Simulation summary

- adsorbed H2 on an isolated S-deficient MoS2 monolayer, one out of every 16 upper-face S atoms being absent, molecular adsorption, coverage 0.72 nm⁻²: r²SCAN+rVV10 (remark: at best metastable, as a reacted form is lower in r2SCAN+rVV10) shortest nonbonded H···S distance between adsorbate H and surface S 3.19 angstrom, largest H-H bond length change upon adsorption 0.002 angstrom